orthorhombic Ba$_2$MnGaS$_5$ (Cmc2$_1$, #36)
functional: r2SCAN+rVV10
unsigned quadrupole coupling constant (QCC) of Ga: 21.0 MHz
position of the highest-frequency peak in the gallium NQR spectrum: 10.5 MHz